First-principles data

Calculations on the (0 0 1) surface plane of Ca8Y (No. 139) (thickness t = 5.4 Å) with HSE06 yield a work function Φ of 2.65 eV.
Calculations on the (0 0 1) surface plane of Nb2Ni7 (No. 12) (thickness t = 11.7 Å) with rMS-RPBEl yield a work function Φ of 4.93 eV.
Calculations on the (010) surface of Ag2Te3 (Immm) (8.7 Å film) with PBEsol yield a work function Φ of 3.91 eV.
Calculations on the (0 1 0) surface plane of ordered Hf0.5Ti0.5Ge2 (No. 38) (thickness t = 3.7 Å) with vdW-DF2 yield a work function Φ of 4.61 eV.
Calculations on the (0 0 1) surface plane of FeNiSe4 (No. 14) (thickness t = 11.5 Å) with PBEsol yield a work function Φ of 4.77 eV.
With BEEF-vdW, we obtain for a (110) film of Mg3Ir2Ag (about 11 Å thick (on the ordered crystal's own axes)) a work function Φ of 4.50 eV.
Calculations on the (0 1 0) surface plane of Pd3NiZn2 (No. 65) (thickness t = 19.0 Å) with HISS (remark: doubtful) yield a work function Φ of 4.47 eV.
Calculations on the (11-20) surface plane of La2AgIn3 (No. 156) (thickness t = 9.8 Å) with LDA yield a work function Φ of 3.86 eV.
With r2SCAN, we obtain for a (001) film of Co5Ni2 (about 11 Å thick ({210} on the underlying cubic axes), with Fe for the outermost Co) a work function Φ of 4.00 eV.
With WC, we obtain for the (0 0 1) surface plane of Ta3Al2C (No. 213) (thickness t = 5.3 Å) a work function Φ of 3.97 eV.
Calculations on the (11-20) surface of SrMgAgZn (R3m) (9.3 Å film) with PBEsol yield a work function Φ of 3.39 eV.
Calculations on the (001) surface of CrBr2 (P42/mnm) (5.6 Å film) with vdW-DF-cx yield a work function Φ of 5.36 eV.